Calculated properties

We ran hybrid DFT (HSE06) on Ba$_2$Sr$_2$As$_2$O in I4/mmm and found that its electron effective mass is 0.25 mₑ.
We ran r2SCAN+D3(BJ) on Na2AcYTe2S2 in P2/m (remark: doubtful) and found that its electron effective mass is 0.51 mₑ.
We ran PBEsol+U on OsRuFe$_2$P$_8$ in C2/m and found that its electron effective mass is 0.88 mₑ.
When Mg$_2$Zn$_5$Te$_7$ in R3m is calculated with DFT (PBEsol), the electron effective mass is 0.11 mₑ.
We ran r2SCAN+D3(BJ)-ATM on Fr$_2$AgBiBr$_5$Cl in I4mm and found that its electron effective mass is 0.31 mₑ.
When Au$_2$MgSiSe$_2$Te$_2$ in C2 is calculated with TASK (remark: doubtful), the electron effective mass is 0.91 mₑ.
We ran DFT (r2SCAN) on CsIrSe$_2$ in R3m and found that its electron effective mass is 0.41 mₑ.
We ran optB88-vdW on ordered Sr$_{0.8}$Ba$_{0.2}$Te in I4/mmm and found that its electron effective mass is 0.37 mₑ.
We ran DFT (r2SCAN) on ZnScAsSe in R3m and found that its electron effective mass is 0.20 mₑ.
We ran DFT (r2SCAN) on ordered Cd$_{0.25}$Hg$_{0.25}$Zn$_{0.5}$Te$_{0.25}$Se$_{0.75}$ in Cm and found that its electron effective mass is 0.08 mₑ.
When LaGaOSeS in P2$_1$/m is calculated with r2SCAN+D3(BJ)-ATM, the electron effective mass is 0.79 mₑ.
We ran BLYP on AlVO4 in F-43m and found that its electron effective mass is 3.71 mₑ.
When SrNb$_2$O$_6$ in C2/m is calculated with DFT (r2SCAN), the electron effective mass is 1.15 mₑ.
We ran TPSS on ordered Cd$_{0.2}$Zn$_{0.8}$O in R3m (remark: doubtful: the gap is so narrow that the bands may be inverted) and found that its electron effective mass is 0.07 mₑ.
We ran r2SCAN+D3(BJ)-ATM on ordered Zn$_2$Ta$_{0.5}$Nb$_{0.5}$N$_3$ in Cm and found that its electron effective mass is 0.74 mₑ.
When Cd$_2$MgS$_2$Te in P3m1 is calculated with rSCAN, the electron effective mass is 0.16 mₑ.
We ran HLE16 on LuSc$_3$O$_6$ in R3 and found that its electron effective mass is 2.47 mₑ.
When AsCl$_2$Br in P1 is calculated with DFT (r2SCAN), the electron effective mass is 0.77 mₑ.
When Na2AgBr3 in Immm is calculated with DFT (r2SCAN), the electron effective mass is 0.32 mₑ.
We ran r2SCAN+D3(BJ)-ATM on CuGeNO in Pmc2$_1$ and found that its electron effective mass is 0.53 mₑ.
We ran DFT (r2SCAN) on Sr$_2$CaO$_3$ in P$\bar{3}$m1 and found that its electron effective mass is 0.53 mₑ.
When SrCaCdS$_3$ in C2/c is calculated with DFT (r2SCAN), the electron effective mass is 0.30 mₑ.
We ran DFT (r2SCAN) on LiCaBi in P63mc and found that its electron effective mass is 0.16 mₑ.
We ran hybrid DFT (HSE06) on Na3LuBrCl5 in P1 and found that its electron effective mass is 0.40 mₑ.